{"formula": "zirconium(III) nitride", "sg": "Fm-3m, #225", "case": "Pt diffusing by the vacancy mechanism, substitutional on the N site, paired with V_N", "xc": "RPBE on r2SCAN geometries", "remark": "not checked against measurements; activation energies built on it missed their lab check", "migration barrier in all three dimensions [eV]": 3.15, "highest saddle-point energy for solute jumps, relative to the most stable solute–vacancy pair [eV]": 2.76}
{"formula": "molybdenum hemicarbide", "sg": "Pbcn, #60", "case": "W diffusing by the vacancy mechanism, replacing molybdenum, paired with a molybdenum vacancy, with a < c < b", "xc": "RPBE on r2SCAN geometries", "remark": "not checked against measurements; activation energies built on it missed their lab check", "in-plane migration barrier, (010) plane [eV]": 2.68, "Em (3D), upper bound [eV]": 3.15, "highest saddle-point energy for solute jumps, relative to the most stable solute–vacancy pair [eV]": 2.68}
{"formula": "titanium(IV) carbide", "sg": "Fm-3m, #225", "case": "Ag_i migration", "xc": "PBEsol on r2SCAN geometries", "remark": "not checked against measurements", "migration barrier in all three dimensions [eV]": 4.10, "formation energy of the highest transition state for Ag migration, referenced to bulk Ag [eV]": 11.62, "E_int − E_min, with E_int for the true interstitial and E_min for the lowest-energy form, on a host site [eV]": 3.54, "direct interstitial hopping barrier (no intermediate substitutional configuration) [eV]": 0.85}
{"formula": "alpha-quartz silicon(IV) oxide", "case": "B_i migration, path: the lowest for long-range travel along one line, charge +3", "xc": "HSE", "remark": "not checked against measurements", "barrier height for migration [eV]": 0.90}
{"formula": "hafnium zirconate", "sg": "Pc, #7", "case": "Zn_i migration, an ordered alloy, path: the lowest for long-range travel along one line, charge +2", "xc": "HSE", "remark": "not checked against measurements", "barrier height for migration [eV]": 1.71}
{"formula": "alpha-cobalt metal", "case": "vacancy-mediated Mn diffusion on the Co sublattice, path: the lowest for long-range travel", "xc": "GGA-PBEsol", "remark": "a doubtful electronic state", "barrier height for migration [eV]": 1.33}
{"formula": "elemental ruthenium", "case": "vacancy-mediated Ag diffusion on the Ru sublattice, path: the lowest for long-range travel", "xc": "RPBE", "barrier height for migration [eV]": 2.24}
{"formula": "Ti2AlN", "sg": "P63/mmc, #194", "case": "Mo diffusing by the vacancy mechanism, substitutional on the Al site, paired with V_Al", "xc": "HSE06 on r2SCAN geometries", "remark": "not checked against measurements; a hybrid on so coarse a k-mesh is unreliable in a metal; activation energies built on it missed their lab check", "in-plane migration barrier, (001) plane [eV]": 1.21, "highest saddle-point energy for solute jumps, relative to the most stable solute–vacancy pair [eV]": 1.21}
{"formula": "beta-gallium sesquioxide", "sg": "C2/m, #12", "case": "Ca_i migration, path: the lowest for long-range travel along one line, charge +2", "xc": "HSE", "remark": "not checked against measurements", "barrier height for migration [eV]": 0.85}
{"formula": "PtAl", "sg": "P213, #198", "case": "Al vacancy", "xc": "r²SCAN", "remark": "this method missed its lab check on diffusion in compounds", "barrier height for migration [eV]": 1.05, "sum of defect formation energy and migration barrier, stoichiometric crystal at 300 °C [eV]": 2.70}
{"formula": "tantalum(III) nitride", "sg": "P-6m2, #187", "case": "Al diffusing by the vacancy mechanism, substitutional on the N site, paired with V_N", "xc": "RPBE on r2SCAN geometries", "remark": "not checked against measurements; an upper bound; activation energies built on it missed their lab check", "in-plane migration barrier, (001) plane [eV]": 3.68, "Em (3D), upper bound [eV]": 5.19, "highest saddle-point energy for solute jumps, relative to the most stable solute–vacancy pair [eV]": 1.21}
{"formula": "adatom of titanium on the C49 TiSi2(001) surface terminated by both silicon and titanium", "case": "unreconstructed surface", "xc": "r²SCAN", "remark": "this method missed its lab check on pure metals' adatoms; its lowest form is Ti on Si's site plus Si adatom; a lower path may exist; uses lower magnetic states in which it wasn't relaxed; this ideal face wouldn't be stable in equilibrium", "migration barrier perpendicular to [100] [eV]": 2.85, "Q⊥ (E_f + Em) for diffusion perpendicular to [100], stoichiometric crystal at 300 °C [eV]": 4.44, "energy difference ΔE (saddle point minus unreconstructed defect) for the path across [100] [eV]": 2.28}
{"formula": "La adatom on the Si-terminated LaSi2(112) surface (ThSi2 structure)", "case": "unreconstructed, termination with the lowest surface energy", "xc": "r²SCAN", "remark": "this method missed its lab check on pure metals' adatoms; uses lower magnetic states in which it wasn't relaxed; this ideal face wouldn't be stable in equilibrium", "migration barrier perpendicular to [-110] [eV]": 1.12, "Q⊥ (E_f + Em) for diffusion perpendicular to [-110], stoichiometric crystal at 300 °C [eV]": 4.21}
{"formula": "CuAl2", "sg": "I4/mcm", "case": "Si migration by the vacancy mechanism, on Al's site, paired with a vacancy of Al", "xc": "RPBE on r2SCAN geometries", "remark": "not checked against measurements; an upper bound; activation energies built on it missed their lab check", "migration barrier in all three dimensions [eV]": 0.74, "highest saddle-point energy for solute jumps, relative to the most stable solute–vacancy pair [eV]": 0.73}
{"formula": "ferroelectric orthorhombic hafnium(IV) oxide", "case": "As_i migration, path: the lowest for long-range travel along one line, charge -1", "xc": "GGA-PBEsol", "remark": "not checked against measurements", "barrier height for migration [eV]": 0.56}
{"formula": "diffusion of the Si vacancy along the coincidence interface of tetragonal MoSi2(110) with Ti-terminated TiN(111)", "case": "matched at 4:9 surface cells, rotated by 0.1°, TiN strained by 0.9% and 0.6%", "xc": "GGA-PBEsol", "remark": "the same calculation in r2SCAN missed its lab check; an idealized interface", "migration energy along [-111] [eV]": 1.66, "in-plane migration barrier perpendicular to [-111] [eV]": 1.66, "lowest-direction migration energy relative to bulk [eV]": 1.08, "migration barrier in the easiest direction minus the bulk's, plus the segregation energy [eV]": -0.27}